Computed values

Within r²SCAN+rVV10, I-covered InP(110) at a coverage of 10.9 I atoms/nm², starting from the clean surface (surface unit cell of 1.47 nm²) (remark: a rebuilt layer, which a real surface needn't reach; this method missed its lab check on level shifts) is found to have a shift of the vacuum level from the unmodified surface, relative to the potential deep in the slab of 1.23 eV.

Within r²SCAN with a full core hole, an O atom (of a hydroxyl; neighbours Ga at 1.85 Å (which has 4 O), Ga at 1.93 Å (5 O); H at 1.021 Å; 1.02 Å from the defect) at interstitial H (charge +1; as a hydroxyl; nearest metals Ga at 2.3 Å, Ga at 2.3 Å, Ga at 2.5 Å, Ga at 2.5 Å and Ga at 3.1 Å) in glassy Ga$_{2}$O$_{3}$ (remark: such values missed their lab check; a learned potential made the glass) is found to have an O K-edge XAS onset shift vs. the same atom in the defect-free structure of 1.39 eV and an O K-edge XAS centroid shift vs. the same atom in the defect-free structure of 1.17 eV.

Within DFT-r2SCAN, an O atom (bonded to 2 In and 1 Zn; 2.64 Å from the defect) at interstitial H (charge -1; as H on metal; nearest metals Zn at 1.7 Å, Zn at 1.7 Å, Zn at 2.6 Å, In at 2.6 Å and In at 3.3 Å) in amorphous In-Zn oxide (In:Zn = 1:5) (remark: not checked against measurements; a learned potential made the glass; usually not the lowest form at this charge; without the cell's charged background, about 0.2 eV higher per unit of positive charge; with the core hole its sign may differ) is found to have an O 1s XPS binding energy shift (initial-state approximation) referenced to the mean of all O sites in the defect-free film of -0.45 eV and an initial-state O 1s core-level binding energy shift relative to the same atom in the defect-free structure of 0.12 eV.

Within DD-r²SCAN, a silicon-on-nitrogen antisite neighboring an interstitial hydrogen atom in β-silicon nitride (N site in a shell of 3 Si, mean radius 1.74 Å, charge states -1 and -2 with net moments of 1 μB and 0 μB respectively, the -1 state being metastable) (remark: one charge is never the lowest (negative U); the pair isn't bound at some charges) is found to have a (-2/-1) thermodynamic transition level above the valence band edge of 4.07 eV and a (-2/-1) thermodynamic transition level below the conduction band edge of 2.88 eV.

Within DFT-r2SCAN, an In atom (bonded to 5 O; to 6 O without the defect; 3.81 Å from the defect) at interstitial H (charge -1; as a hydroxyl; nearest metals Ga at 2.3 Å, Zn at 2.6 Å, In at 2.7 Å, Ga at 2.7 Å and Ga at 3.0 Å) in amorphous In-Ga-Zn oxide (In:Ga:Zn = 3:2:1) (remark: not checked against measurements; a learned potential made the glass; it may ionize in a larger cell; metals trap two of the electrons, and in HSE06 such forms are almost never as stable as charge +1; without the cell's charged background, about 0.2 eV higher per unit of positive charge; with the core hole its sign may differ) is found to have an In 1s XPS binding energy shift (initial-state approximation) referenced to the mean of all In sites in the defect-free film of 0.10 eV and an initial-state In 1s core-level binding energy shift relative to the same atom in the defect-free structure of 0.19 eV.

V_O–F complex near the a-La$_{2}$O$_{3}$/a-SiO$_{2}$ interface (within non-crystalline La$_{2}$O$_{3}$, 6.1 Å from interface no. 1) was studied in HISS (remark: one site in one model; a nearby site is lower; a lower state of another sort isn't counted; a lower structure may be missing; includes a wider rearrangement of the stack; not checked against measurements), where its energy required to remove the F atom to a free neutral atom at fixed defect charge +2 equals 4.62 eV and its binding energy E$_{b}$ referenced to an isolated F atom, positive for a bound state, for the Fermi level at the middle of the amorphous La$_{2}$O$_{3}$ band gap equals 6.05 eV.

aqueous [Pt(C2H8N2)(OH)(H2O)]⁺ (square planar, singlet, ligand bound by 2 amine N; ligand, in any protonation state: ethylenediamine) was studied in B3LYP-D4/C-PCM with no outer waters, where its maximum harmonic frequency ω$_{max}$ equals 3799 cm^-1.

Within r²SCAN on HSE06 geometries, substitutional magnesium neighboring substitutional tin in carbon [Fd$\bar{3}$m, cubic] (charge +2, spin 1, about C3v symmetry, nucleus: C with 3 C at 1.49 to 1.62 Å, 1 Mg at 1.87 Å and 1 Sn at 2.29 Å, 3.1 Å from the atom with the most spin, mean of 3 alike) (remark: probably depends on the cell's size; in a test radical the isotropic part was over 25% off the all-electron value) is found to have a ¹³C isotropic hyperfine parameter a$_{iso}$ of 21.4 MHz and an anisotropic ¹³C HFC A$_{aniso}$ (A∥ = A$_{iso}$ + 2A_aniso) of 9.34 MHz.

A tantalum-on-hafnium substitution in ordered Hf$_{0.5}$Zr$_{0.5}$O$_{2}$ [Pc, monoclinic] (spin magnetic moments of 2 and 1 μB in charge states -1 and -2, respectively) was studied in DFT-r2SCAN (remark: one charge is never the lowest (negative U); the host also self-traps holes; such values missed their lab check), where its 0 K emission peak width (FWHM) for capture of a VBM hole by the -2 charge state equals 0.44 eV.

the elementary reaction cyclo[CH(SiH)CHCHCHCH]_ads → cyclo[CH(Si)CHCHCHCH]_ads + H_ads over Mo/Si-terminated tetragonal-phase MoSi$_{2}$(110) was studied in rev-vdW-DF2, where its transition-state Si–H bond length for the bond being broken equals 2.07 Å, its absolute value of the transition-state imaginary frequency, frozen slab equals 289 cm^-1, its net QTAIM charge on the adsorbate in the transition state equals -0.34 e and its ZPE(TS) − ZPE(reactant state) equals -0.06 eV.

2H-MoS2 (P63/mmc) with As on 1.56% of the S sites (5.8×10²⁰ cm⁻³) (bulk layered crystal, periodic array of neutral dopants, at the undoped r2SCAN+rVV10 lattice, no spin-orbit coupling) was studied in TASK on r²SCAN+rVV10 geometries (remark: the same calculation in HSE06 missed its lab check), where its plasma effective mass of holes (undoped host, rigid bands, same carrier density) equals 0.811 m₀ and its unscreened Drude plasma frequency of the pure host with equivalent rigid-band hole doping equals 0.990 eV.

Within DFT-r2SCAN, Ag solute atom at the Σ3 (112) symmetric tilt grain boundary about [1$\bar{1}$0] in fcc Ir (1 solute atom per 0.72 nm²) (remark: only its sign was checked against measurements) is found to have a Rice-Wang change in cleavage work per impurity atom (negative when embrittling), impurity at its minimum-energy site on either cleaved surface of -1.61 eV and an areal change in separation energy caused by the solute, for the most favorable site on either fracture surface of -0.36 J/m^2.

A Zn atom (neighbours O at 2.11, 2.14, 2.15, 2.23 and 2.26 Å; H at 1.80 Å; nearest metal Zn at 3.10 Å; 1.8 Å from the defect) at an O vacancy holding one H (charge -1; as H on metal; the missing O was bonded to 2 In, 1 Ga and 1 Zn; nearest metals Zn at 2.0 Å, Ga at 2.1 Å, In at 2.3 Å, In at 2.5 Å and In at 3.2 Å) in amorphous oxide with a metal composition of In:Ga:Zn = 3:1:1 was studied in HSE06 on r²SCAN geometries (remark: such values missed their lab check; a learned potential made the glass; it may ionize in a larger cell; metals trap two of the electrons, and in HSE06 such forms are almost never as stable as charge +1), where its ⁶⁷Zn quadrupole coupling constant (C_Q) equals -8.0 MHz and its EFG tensor asymmetry equals 0.64.

Within RPBE//rev-vdW-DF2, H loss from SiH$_{3}$Cl* to give SiH$_{2}$Cl* and H* on the Si-terminated (10$\bar{1}$2) facet of NbSi$_{2}$ already carrying 6.5 Br adatoms per nm² (1.53 nm² surface supercell) (remark: the surface itself rearranges; the layer rearranges into a higher form than its reference, and a lower one may exist; getting through the layer probably has a higher barrier) is found to have a reverse activation energy relative to the separately adsorbed products of 0.71 eV and an apparent activation energy relative to the gas-phase reactant of 1.59 eV.

gaseous C3F8 (name: octafluoropropane) was studied in binary-encounter-Bethe (BEB) theory on G0W0 levels//ωB97X-D3(BJ) (remark: not checked against measurements), where its peak position of the electron-impact ionization cross section equals 122 eV.

A beryllium-on-aluminum substitution neighboring an oxygen-on-nitrogen substitution in wurtzite aluminum nitride [P6$_{3}$mc, hexagonal] (charge 0, atom: Be with 3 N at 1.72 Å, part of the defect) was studied in r²SCAN ΔSCF (remark: such values missed their lab check, which had only other elements; functionals differ on Be's initial-state shifts), where its initial-state component of the Be 1s XPS chemical shift, referenced to beryllium substituting for aluminum in the -1 charge state equals 0.55 eV and its core-hole screening contribution to the Be 1s binding-energy shift with respect to substitutional Be_Al with charge -1 equals 0.34 eV.

Within HSE06 + transition-state theory with a kT/h prefactor, a Ge dangling bond with two Ge and one Si back-bond near the SiO$_{2}$/Si$_{0.25}$Ge$_{0.75}$(001) interface, the Si$_{0.25}$Ge$_{0.75}$ relaxed (0.5 Å into the Si0.25Ge0.75 from interface 2, total charge -1, reaction: Ge-H + H in a bond of the channel → bare Ge + H2) (remark: one path at one site in one model; the bonds that change differ from those named; this method missed its lab check) is found to have a log10 of the ZPE-corrected forward rate constant in s⁻¹ at 125 °C of -0.9 and a log10 of the ZPE-corrected forward rate constant in s⁻¹ at 400 °C of 4.9.

Within PBEsol on HSE06 geometries, N on O's site next to Ta on Hf's site in monoclinic HfO2 [P21/c] (charge +1, spin 1/2, on the O site with 3 Hf at a mean 2.08 Å, about C1 symmetry, nucleus: Hf with 6 O at 2.05 to 2.24 Å and 1 N at 2.16 Å, 2.16 Å from the atom with the most spin) (remark: hardly checked against measurements for such a metal; this charge is never the stable one; the isotropic part lacks core polarization) is found to have an isotropic component of the ¹⁷⁷Hf hyperfine tensor of -15.8 MHz and a ¹⁷⁷Hf dipolar HFC A$_{dip}$ (A∥ = A$_{iso}$ + 2A_dip) of 1.04 MHz.

Within ωB97X-V, the product complex of the gas-phase ligand exchange WH2Cl4 + SiH4 → WH3Cl3 + SiH3Cl (singlet) is found to have a Hirshfeld group charge Q of the atoms originating from the first reactant of -0.09 e.

Substitutional selenium in silicon-I (charge state q = 0) was studied in DFT-PBEsol (remark: rough, as its electronic state depends on the k-points), where its distance between Se and its 4 nearest Si neighbours equals 2.54 Å.

Within DFT-HSE06, Ga on Si's site near the interface of Si3N4 on the polar faces of Al0.25Ga0.75N (4.0 Å into the amorphous Si3N4 from interface 1, the metal face, (0001), of Al0.25Ga0.75N against Si3N4, at a site bonded to 4 N) (remark: one site in one model; a metastable level; the glass itself may hold the carrier; this method missed its lab check) is found to have a vertical transition level relative to the valence band maximum of Al$_{0.25}$Ga$_{0.75}$N, q = 0 → -1 of 1.80 eV, a Franck-Condon shift in the final state of the 0 → -1 charge transition of 0.81 eV and a mass-weighted distortion ΔQ (0/-1) of 1.7 amu^½ Å.

an antiparallel bilayer of CdI2-type ZnBr2 on ZrS2 in AbC AcB stacking (sites lettered from the bottom, anions in capitals, strained to a common lattice) was studied in optB86b-vdW (remark: not checked against measurements), where its change in electrostatic potential from the bottom vacuum to the top vacuum equals 117.7 mV, its wavenumber of the rigid-layer shear mode equals 16.6 cm^-1 and its rigid-layer breathing mode frequency equals 34.5 cm^-1.

Within r²SCAN+rVV10 on rev-vdW-DF2 geometries, an ordered monolayer of the amine C6H7N (R-NH2 → RNH2*, R = phenyl) on adsorbate-free Re(0001) surface (remark: not checked against measurements; a small difference, which magnifies errors; at one density or more, not every molecule is bonded to the surface) is found to have a reaction energy ΔE$_{r}$ per molecule inserted into the monolayer (from 4.36 to 5.08 molecules/nm², negative if downhill) of -0.1 eV.

Within HISS, near-interface V_O, a-Al$_{2}$O$_{3}$ on bixbyite In$_{2}$O$_{3}$(001) (distance to interface 1 = 4.0 Å, in a-Al$_{2}$O$_{3}$, Al coordination number 3) (remark: one site in one model; includes a wider rearrangement of the stack; not converged with the cell's size; a lower structure may be missing; the same calculation in HSE06 missed its lab check) is found to have a U_eff (q = +1) of -1.12 eV.

Within rev-vdW-DF2//r²SCAN+rVV10, the reaction H(g) + F* → HF(g) (abstraction by a radical) at a surface Si atom on 4H-SiC(11$\bar{2}$0) with all other sites capped by H (with an H-terminated C neighbour, 1.07 nm² supercell) (remark: r2SCAN+rVV10 missed its lab check on barriers; a barrierless path may exist; a lower path may exist) is found to have an activation energy with respect to the adsorbed reactant of 1.26 eV, a transition-state energy relative to the separated reactants of 1.19 eV, an activation energy of the reverse reaction starting from the adsorbed products of 1.01 eV and an energetic span of the reaction path, desorption included (largest rise from any state to a later one) of 1.26 eV.

the prereaction complex for gas-phase formation of B(OH)$_{3}$ and HCl from BCl(OH)$_{2}$ and H$_{2}$O by protonolysis (spin singlet) was studied in PW6B95-D3(BJ)//ωB97X-D3(BJ) (remark: not checked against measurements), where its H − H(separated reactants) at 298 K equals -27.4 kJ mol⁻¹.

an isolated W adatom on two pseudomorphic Ag layers grown on W(110) was studied in DFT-PBEsol (remark: the same calculation in r2SCAN+rVV10 missed its lab check on metal adatoms; the adatom is metastable, as it's lower once it enters or rearranges the surface; the added element's arrangement is assumed), where its ΔE$_{ads}$ from the free atom (negative = exothermic) equals -3.066 eV.

Within DD-RSH-CAM, a lithium-on-scandium substitution in cubic scandia (site 8a, first coordination shell 6 × O, average site–O distance 2.12 Å) is found to have a zero-phonon line energy E$_{ZPL}$ for capture of an electron by the defect with charge -1 of 5.08 eV, a relaxation energy E$_{rel}$ (electron capture, initial charge -1) of 1.42 eV, an average phonon energy for electron capture in charge state -1 of 61 meV, a Huang–Rhys factor (lower bound) for electron capture in the -1 charge state of 23.3, a classical energy barrier to non-radiative electron capture by the defect in charge state -1 of 2.35 eV and a photoluminescence peak energy for radiative recombination of a conduction-band electron with the defect in charge state -1 of 3.66 eV.

Within RPBE, an interstitial boron atom neighboring a vacant vanadium site in vanadium disilicide [P6$_{2}$22, hexagonal] (in a hole beside the vacant site) (remark: not checked against measurements) is found to have a formation energy relative to that of off-center B on V's site of -0.80 eV, a defect formation energy relative to the lowest-energy B site at the V-rich limit where a native defect becomes spontaneous of 3.63 eV, a defect formation energy relative to the lowest-energy B site at the Si-rich limit where a native defect becomes spontaneous of 0.00 eV and a relative formation energy of B (most stable site = 0) at chemical potentials midway between the two limits of 1.21 eV.

Within rev-vdW-DF2, I atom transfer from adsorbed AlClI$_{2}$ to the Al-terminated NiAl(100) surface, leaving AlClI* (remark: this method missed its lab check; no saddle, as the path falls straight to the products; the top lies below the separated reactants or products) is found to have an energy of the highest point on the proposed path relative to the adsorbed reactant of -0.04 eV and a highest energy on the proposed pathway, relative to the vapour-phase reactant of -3.09 eV.

Within harmonic transition-state theory on rev-vdW-DF2, the transfer of one hydrogen atom from SiHCl$_{3}$* to the surface, leaving SiCl$_{3}$*, on Co/Si-terminated CoSi(100) with Si preadsorbed at an areal density of 13.7 nm⁻² (1.17 nm² surface supercell) (remark: this method missed its lab check on clean surfaces' barriers; may be too fast, as any rise to the separated fragments isn't counted) is found to have a log10 k$_{fwd}$ (s⁻¹) at 200 °C of 6.5, a log10 k$_{fwd}$ (s⁻¹) at 300 °C of 7.5, a log10 k$_{fwd}$ (s⁻¹) at 400 °C of 8.3 and a log10 of the reaction probability per incident gas molecule at 300 °C of -4.8.

tetragonal P42/nmc Hf$_{0.25}$Zr$_{0.75}$O$_{2}$ with Ba substituting 3.12% of the cation sites and charge-compensating vacancies on 1.56% of the O sites (fully relaxed, single Zr$_{24}$Hf$_{7}$BaO$_{63}$ SQS) was studied in r²SCAN+rVV10, where its effective coordination number of barium equals 8.2, its average bond length of Ba equals 2.617 Å, its effective coordination number of zirconium equals 6.7, its average bond length of Zr equals 2.154 Å, its effective coordination number of hafnium equals 6.4 and its average bond length of Hf equals 2.125 Å.